When Ge2 O8 Ra3 Zn1 in P-3m1 is calculated with r²SCAN, the shortest Ge–O distance is 1.72 Å, the shortest Zn–O distance is 2.17 Å and the shortest Ra–O distance is 2.59 Å. We ran r²SCAN on Cs1 F8 Hg1 Pd2 in P-1 and found that its shortest Pd–F distance is 1.91 Å, its shortest Hg–F distance is 2.26 Å and its shortest Cs–F distance is 2.92 Å. We ran r²SCAN on Al1 Cu3 Mg2 in P63/mmc and found that its distance between nearest copper atoms is 2.46 Å, its shortest Cu–Al distance is 2.48 Å and its shortest Mg–Cu distance is 2.86 Å. We ran r2SCAN+U on O23 Pb8 Ti8 in Pm and found that its shortest Ti–O distance is 1.75 Å and its shortest Pb–O distance is 2.47 Å. When Ba4RhAgZn2 in P-6m2 is calculated with r2SCAN+rVV10, the shortest Ag–Zn distance is 2.62 Å, the shortest Rh–Zn distance is 2.62 Å, the shortest Ba–Rh distance is 3.32 Å and the shortest Ba–Zn distance is 3.32 Å. When Ca2CuZn4Si3 in P-4m2 is calculated with r²SCAN, the shortest Zn–Si distance is 2.41 Å, the shortest Cu–Zn distance is 2.47 Å and the shortest Ca–Si distance is 3.10 Å. When Cs1 H3 O8 Se2 in P21/c is calculated with r²SCAN, the shortest H–O distance is 1.01 Å, the shortest Se–O distance is 1.60 Å and the shortest Cs–O distance is 3.11 Å. We ran r²SCAN on Ag2 Au5 Zn4 in P-1 and found that its shortest Au–Zn distance is 2.61 Å, its distance between nearest zinc atoms is 2.62 Å and its shortest Ag–Zn distance is 2.69 Å. When Al1 Na1 Np1 O5 in C2/c is calculated with r²SCAN, the shortest Al–O distance is 1.76 Å, the shortest Np–O distance is 2.03 Å and the shortest Na–O distance is 2.31 Å. When Mg1 Pt9 Sb2 in P4/mmm is calculated with r²SCAN, the shortest Pt–Sb distance is 2.78 Å, the shortest Mg–Pt distance is 2.80 Å and the distance between nearest platinum atoms is 2.80 Å. When W2MoAl in P42/mmc is calculated with r²SCAN, the distance between nearest molybdenum atoms is 2.46 Å, the distance between nearest tungsten atoms is 2.49 Å and the shortest W–Al distance is 2.76 Å. We ran r²SCAN on V6FeRh in Cmmm and found that its shortest V–Fe distance is 2.53 Å, its distance between nearest vanadium atoms is 2.53 Å and its shortest V–Rh distance is 2.57 Å. We ran r2SCAN+rVV10 on N2 O2 Pd1 in R-3m and found that its distance between nearest nitrogen atoms is 1.09 Å and its shortest Pd–O distance is 2.01 Å. We ran r²SCAN on Fe3PdP8 in P2/m and found that its shortest Fe–P distance is 2.20 Å, its distance between nearest phosphorus atoms is 2.20 Å and its shortest Pd–P distance is 2.40 Å. We ran r2SCAN+U+rVV10 on C3H3LiMnO6 in P213 and found that its shortest H–C distance is 1.11 Å, its shortest C–O distance is 1.25 Å, its shortest Li–O distance is 2.04 Å and its shortest Mn–O distance is 2.17 Å. We ran r²SCAN on B3 Cs1 O9 Sr4 in Ama2 and found that its shortest B–O distance is 1.36 Å, its shortest Sr–O distance is 2.52 Å and its shortest Cs–B distance is 3.01 Å. When Ca2 La1 Sn1 in P4/mmm is calculated with r²SCAN, the distance between nearest calcium atoms is 3.52 Å and the shortest La–Sn distance is 3.52 Å. When Os1 Ru1 Te4 in P2/m is calculated with r²SCAN, the shortest Os–Te distance is 2.64 Å and the shortest Ru–Te distance is 2.64 Å. When LaPuH2Cl4 in P-6m2 is calculated with r2SCAN+rVV10, the shortest La–H distance is 2.29 Å, the shortest Pu–H distance is 2.29 Å, the shortest Pu–Cl distance is 2.87 Å and the shortest La–Cl distance is 2.91 Å. We ran r²SCAN on Ga1 Mg1 Sr2 in P4/mmm and found that its shortest Sr–Ga distance is 3.36 Å and its shortest Sr–Mg distance is 3.64 Å. When Au3 Li1 Sn4 in P63mc is calculated with r²SCAN, the shortest Au–Sn distance is 2.71 Å and the shortest Li–Au distance is 2.73 Å. When In1 Zn2 Zr2 in Cmmm is calculated with r²SCAN, the distance between nearest zinc atoms is 2.50 Å, the shortest Zn–In distance is 2.75 Å and the shortest Zr–Zn distance is 2.87 Å. When Li4 O6 Se1 Zn1 in C2 is calculated with r²SCAN, the shortest Se–O distance is 1.80 Å, the shortest Li–O distance is 2.01 Å and the shortest Zn–O distance is 2.07 Å. We ran r²SCAN on C2 N4 Na1 Y1 in Pbcn and found that its shortest C–N distance is 1.21 Å, its shortest Y–N distance is 2.32 Å and its shortest Na–N distance is 2.51 Å.